First-principles data

ordered ScIn0.5Ga0.5O3 in R3, No. 146, R3 configuration, 33% heteroatomic pairs / PBEsol / relative energy taking the R-3 atomic ordering with 67% unlike-species pairs as zero: -5.600 meV atom⁻¹